formula; symmetry; case; functional; result
Cu4Ag3Sn3; P3m1, trigonal; (0001)-plane biaxial strain: -3%; PBEsol; "electronic DOS in a window of about ±0.2 eV centered on the Fermi energy 0.364 states/eV per atom; strain energy E_s 10.93 meV per atom; average in-plane stress (σ_xx + σ_yy)/2 (tensile > 0) -3.140 GPa"
Li2Ba2BiSb; Imma, orthorhombic; (001)-plane biaxial strain: +1%; PBEsol; atomic volume 31.0 Å³ per atom